* Ba2InO3F (space group P4/nmm), Sm on In's site, in the growth that favours it most: r²SCAN with HSE06 band edges formation energy ΔE_f with the Fermi level at the center of the bandgap 0.30 eV
* alpha-Al₂O₃ (space group No. 167), Ca_Al–Mg_Al complex: hybrid DFT (HSE06) (remark: the host may rearrange around Ca_Al–Mg_Al(+1)) net spin moment at charge +1 1 μ_B
* CuMnVO₄(111) slab (space group No. 63), top layer a half layer of Mn, then O, from the bulk band edges: hybrid DFT (HSE06) ionization potential 6.2 eV
* WGe₂(001) slab (space group No. 62), top layer Ge, then Ge: DFT (r2SCAN) mean of the two principal surface stresses (tension positive) 5.4 N/m
* BiNi₂Te₂ (space group No. 166): r²SCAN+rVV10 layer strain upon isolation from the bulk -1.1 %, center-to-center distance between adjacent layers in the bulk 8.49 Å, d_min (interlayer, atom to atom) 3.63 Å
* NiSi₆₄(100) slab (space group No. 215), top layer NiSi₈, then 8 Si, from the bulk band edges: DFT (r2SCAN) ionization potential 4.9 eV
* CaIn₂O₄ (space group No. 227), point defect In_Ca: DD-RSH-CAM (remark: further charges may be stable) (+/0) level relative to the valence band maximum 4.89 eV, donor ionization energy (+/0) 0.05 eV
* CaV₂O₆ (space group No. 12), point defect Va_O, site multiplicity 4, Wyckoff letter i, coordinates 0.09, 0, 0.73: r²SCAN with HSE06 band edges (remark: further charges may be stable) luminescence band width at 300 K for capture of an electron by the defect with charge +2 0.61 eV
* Sc2(CN2)3 (space group R-3c), N vacancy, in equilibrium with the phases into which the crystal would decompose: r²SCAN with HSE06 band edges (remark: further charges may be stable) formation energy ΔE_f with the Fermi level at the center of the bandgap 1.94 eV
* Li₀.₇₅Ag₀.₂₅TaO₃ (space group No. 161), statistically disordered mixed crystal: hybrid DFT (HSE06) computed E_gap 4.0 eV
* Al(OH)₂I·2H₂O(010) slab (space group No. 15), top layer 2 H, then 2 O: r²SCAN+rVV10 computed band gap at the surface 4.10 eV
* Y₃SnC(110) slab (space group No. 221), top layer a half layer of Y, then YSnC: DFT (r2SCAN) mean of the two principal surface stresses (tension positive) 1.5 N/m